DFT results

Q: What does LAK with a full core hole on r²SCAN geometries give for an O atom (neighbours Ga at 1.94 Å (which has 5 O), In at 2.28 Å (6 O), In at 2.33 Å (5 O), Zn at 2.34 Å (5 O), In at 2.43 Å (6 O)) in amorphous-phase InGaZnO4 (quenched sample no. 6, free of defects, convolved with a 1 eV broadening function, energies calibrated on the observed peak of ZnO) (remark: not checked against measurements; a learned potential made the glass)?
A: The O K-edge XAS peak cross-section (1st of 3 peaks) is 0.94 Mb, the absolute height of the 2nd of 3 peaks in the oxygen K-edge absorption spectrum is 0.94 Mb and the O K-edge absorption cross section at the 3rd of 3 peaks is 0.91 Mb.

Task: estimate the PBEsol result for AlN (wurtzite), Be content 4.17% and Zr content 4.17% of cation sites (no applied stress, one SQS realization with cell contents Al44Be2Zr2N48) (remark: the same calculation in r2SCAN+rVV10 missed its lab check).
Answer: thickness-extensional coupling factor squared, k_t² 9.0 %

Task: estimate the r2SCAN result for a Zn atom (bonded to 4 O; to 5 O without the defect; 2.37 Å from the defect) at an O vacancy holding two H (charge +2; as one H on metal and a hydroxyl; the missing O was bonded to 1 In, 1 Ga and 2 Zn; nearest metals Ga at 1.8 Å, Zn at 2.1 Å, In at 2.5 Å, Zn at 2.9 Å and Zn at 3.5 Å) in amorphous In-Ga-Zn oxide (In:Ga:Zn = 4:2:3) (remark: not checked against measurements; a learned potential made the glass; without the cell's charged background, about 0.2 eV higher per unit of positive charge; with the core hole its sign may differ).
Answer: Zn 1s binding energy shift without final-state effects, relative to the Zn average in the defect-free film 0.33 eV and defect-induced initial-state shift in the Zn 1s binding energy of the same atom 0.46 eV

Task: estimate the transition-state theory on HSE06-D3(BJ)//r²SCAN+rVV10 with a ωB97M-V cluster correction result for the reaction Si-H* + SiCl4 → Si-SiCl3* + HCl (ligand exchange on a hydrogen-ended surface) on Si(111), with one H on each top Si atom (1.15 nm² cell) (remark: not checked against measurements).
Answer: log10(k/s⁻¹) from the adsorbed state at 300 °C -12.4 and log10(k/s⁻¹) from the adsorbed state at 400 °C -8.7